[optB88-vdW//rev-vdW-DF2] surface reaction AlH(hfac)(ads) → AlH(ads) + hfac(ads) on Ir(111), hfac: hexafluoroacetylacetonate (remark: this method puts whole depositions too far uphill; a bond is so stretched that an adsorbate may be little more than its pieces): ΔrE for separately adsorbed species = 1.43 eV
[optB88-vdW//r²SCAN+rVV10] Si₀.₅Ge₀.₅(100)-(2×1):H (1 H per dimer atom), reaction PCl3 → PCl2* + Cl* (opening one of the surface's Si-Ge bonds), simulation cell cross-section 1.22 nm² (remark: not checked against measurements; one random arrangement of the alloy): E(adsorbed products) − E(separated reactants), with the surface annealed = -1.05 eV
[r²SCAN+rVV10//rev-vdW-DF2] loss of one H atom from adsorbed CH₃CH₂CH₂CH₃ to the surface, forming CH₃CH₂CH₂CH₂* and H*, on Al-terminated Al₃Ti(110) (remark: not checked against measurements): ΔrE for separately adsorbed species = 0.58 eV
[rev-vdW-DF2] dissociation of adsorbed CO into adsorbed C and O atoms on the Ni/Si-terminated NiSi(111) surface (remark: not checked against measurements; the surface itself rearranges): ΔrE for separately adsorbed species = -1.06 eV
[r²SCAN+rVV10] amorphous HfO₂ surface bearing 6.7 OH groups per nm², reaction O-H* + HfCp(NMe2)3 → O-Hf(C5H5)(NMe2)2* + HNMe2 (HfCp(NMe2)3 = (cyclopentadienyl)tris(dimethylamido)hafnium) at a full inhibitor layer of pyrrole (bound by pyrrole + OH* → C4H4N* + H2O; 3.3 per nm²), less one molecule per cell,, simulation cell cross-section 1.19 nm² (remark: not checked against measurements; a spectator ligand has slipped on or left its metal; one patch of a glass that a learned potential made): E(adsorbed products) − E(separated reactants) = -0.40 eV
[RPBE//rev-vdW-DF2] RhCl(CO)₂* + B* -> Rh(CO)₂* + BCl* on Rh (211) (remark: this method puts whole depositions too far uphill): ΔrE for separately adsorbed species = -0.11 eV
[rev-vdW-DF2] reaction Ru(Me-amd)2* + H* → Ru(Me-amd)* + HMe-amd* on Al-terminated RuAl(100), HMe-amd: N,N'-dimethylacetamidine, Me-amd: N,N'-dimethylacetamidinate (remark: this method puts whole depositions too far uphill): ΔrE for separately adsorbed species = 0.66 eV
[optB88-vdW//rev-vdW-DF2] SiFN(CH₃)₂* -> SiN(CH₃)₂* + F* on IrSi(011) with Si termination, in the b < a < c setting (remark: not checked against measurements): ΔrE for separately adsorbed species = 0.43 eV
[RPBE//rev-vdW-DF2] splitting of surface-bound Al(C₂H₅)(acac) into Al(C₂H₅) and acac adsorbates on the CoAl(110) surface terminated by aluminum and cobalt, acac: acetylacetonate (remark: this method puts whole depositions too far uphill; the program warned about an electronic state): ΔrE for separately adsorbed species = 0.38 eV
[rev-vdW-DF2] the reaction MoO2Cl* → MoO2* + Cl* on Mo(110) (remark: this method puts whole depositions too far uphill): ΔrE for separately adsorbed species = -0.50 eV
[r²SCAN+rVV10//rev-vdW-DF2] the reaction Al(CH2CHCH2)I* → Al(CH2CHCH2)* + I* on Al/Ni-terminated NiAl(110) (remark: this method puts whole depositions too far uphill): ΔrE for separately adsorbed species = -0.10 eV
[rev-vdW-DF2] reaction Mo(N(CH3)2)4* + H* → Mo(N(CH3)2)3* + HN(CH3)2* on Mo/N-terminated β-Mo2N(001) (remark: this method puts whole depositions too far uphill): ΔrE for separately adsorbed species = -1.44 eV
[r²SCAN+rVV10//rev-vdW-DF2] the reaction SiHF2* → SiF2* + H* on Si-terminated TaSi2(10-12) (remark: not checked against measurements): ΔrE for separately adsorbed species = -0.10 eV
[RPBE//r²SCAN+rVV10] Ta(110) with 3.3 Cl per nm² on its terrace, etch step *TaO + *Cl → TaOCl(g) (the Ta is an adatom, and takes Cl from the terrace), 1.23 nm² cell (remark: not checked against measurements): ΔE to the adsorbed final state, prior to desorption = 0.25 eV, E(adsorbed product, lowest form found) − E(reactant state) = -0.31 eV
[rev-vdW-DF2//r²SCAN+rVV10] Si(001) 2×1 surface without co-adsorbates, reaction GaCH3* → Ga* + CH3* (decomposition of an adsorbed fragment; the group's CH3 moves to a surface Si atom that is two bonds from its site) bridging the two atoms of one dimer (Si and Si), periodic surface cell, 2.36 nm² (remark: not checked against measurements; the initial surface has a lower form; the surface rearranged as it relaxed): ΔrE = -1.32 eV
[RPBE//rev-vdW-DF2] elementary step CHNH* → HCN* + H* on Si-terminated MoSi₂(10-11) (hexagonal phase) (remark: not checked against measurements): ΔrE for separately adsorbed species = 0.17 eV
[HSE06-D3(BJ)//r²SCAN+rVV10] amorphous Al₂O₃ surface bearing 7.2 OH groups per nm², reaction [CH3S]* + MoCl5 → Cl* + [CH3S]MoCl4 at a full inhibitor layer of methanethiol (bound by MeSH + OH* → CH3S* + H2O; 4.5 per nm²), simulation cell cross-section 1.11 nm² (remark: not checked against measurements; one patch of a glass that a learned potential made; the slab has a lower form): ΔE, separated reactants → separated products = -0.85 eV
[optB88-vdW//r²SCAN+rVV10] amorphous SiO₂ surface bearing 4.1 OH groups per nm², reaction O-[C3H9Si]* + Ru(EtCp)(dmpd) → O-Ru(EtCp)* + [C3H9Si]dmpd (Ru(EtCp)(dmpd) = (2,4-dimethylpentadienyl)(ethylcyclopentadienyl)ruthenium) at a full inhibitor layer of (dimethylamino)trimethylsilane (bound by SiMe3(NMe2) + H* → SiC3H9* + C2H7N; 2.8 per nm²), less one molecule per cell,, simulation cell cross-section 1.45 nm² (remark: not checked against measurements; one patch of a glass that a learned potential made; the slab has a lower form): E(adsorbed products) − E(separated reactants) = 1.66 eV
[r²SCAN+rVV10//rev-vdW-DF2] the reaction CH3N(C)CH2* → CH3N(C)CH* + H* on Ni(111) (remark: not checked against measurements): ΔrE for separately adsorbed species = 0.13 eV
[PBE0-D3(BJ) on r²SCAN+rVV10 geometries] hydrogenated a-SiCN containing 21 atom % H (Si₄₆N₃₂C₂₆H₂₈ supercell), reaction Si-C + H2O → Si-OH + H-C of one molecule with one Si-C bond, mean value for 3 representative bonds (remark: the same calculation in r2SCAN+rVV10 missed its lab check on reaction energies; the glass is a bond-switching model; this glass's gap and easiest reactions may be those of defects; many such bonds gave no path): energy of reaction from the separated gas molecule and glass, negative when energetically favored = -0.88 eV
[rev-vdW-DF2] the reaction SiClF* → SiF* + Cl* on Si-terminated PtSi(011) (axes b < a < c) (remark: not checked against measurements): ΔrE for separately adsorbed species = -0.38 eV
[r²SCAN+rVV10] a-Ta₂O₅, reaction Ta-O + H2 → Ta-H + H-O of one molecule with one Ta-O bond, for one 1.92 Å Ta–O bond chosen for its low-energy transition state, attacked Ta coordinated by 5 O, leaving O by 2 Ta, Ta–O–Ta angle 132° (remark: this method missed its lab check on reaction energies; a learned potential made the glass; the search is unsure in glasses with a metal; reducing the cations instead may be far more favourable; the attacked bond doesn't fully break): energy of reaction from the separated gas molecule and glass, negative when energetically favored = 0.46 eV
[optB88-vdW//r²SCAN+rVV10] TiN(111) capped by 1 ML O in the next-layer N positions, with one in three O bearing H, reaction O-H* + HfCl4 → O-HfCl3* + HCl at a full inhibitor layer of trimethoxy(propyl)silane (bound by Si(nPr)(OMe)3 + H* → SiC5H13O2* + CH4O; 1.8 per nm²), simulation cell cross-section 1.62 nm² (remark: not checked against measurements; other bonds change too): E(adsorbed products) − E(separated reactants) = -0.26 eV
[rev-vdW-DF2] C₂H₅ dissociation into CH₃ and CH₂ on the Ni-terminated (100) surface of δ-Ni₂Si (lattice axes b < a < c) (remark: not checked against measurements): ΔrE for separately adsorbed species = 0.41 eV